* SrZn (Cmcm): r2SCAN Zn quadrupolar coupling magnitude 13.0 MHz, max. NQR freq. (Zn) 3.79 MHz
* ordered CuGeAs0.5P1.5 (C2): r2SCAN Ge quadrupolar coupling magnitude 4.55 MHz, max. NQR freq. (Ge) 0.733 MHz, EFG tensor eigenvalue Vzz for As -11.9 ×10²¹ V/m², EFG asymmetry parameter η at the As site 0.78, As quadrupolar coupling magnitude 89.4 MHz, max. NQR freq. (As) 49.0 MHz
* Ca4PdAg (P4/mcc): r2SCAN Pd quadrupolar coupling magnitude 110 MHz, max. NQR freq. (Pd) 33.1 MHz
* C12H8ClNO5S (P-1): r²SCAN+rVV10 S quadrupolar coupling magnitude 12.7 MHz, max. NQR freq. (S) 6.36 MHz, EFG tensor eigenvalue Vzz for Cl 34.7 ×10²¹ V/m², EFG asymmetry parameter η at the Cl site 0.13, Cl quadrupolar coupling magnitude 68.5 MHz, max. NQR freq. (Cl) 34.3 MHz